Simulation summary

According to DFT (r2SCAN), TlCrS₂ (P2₁/m) has a calculated band gap Eg of 0.7 eV.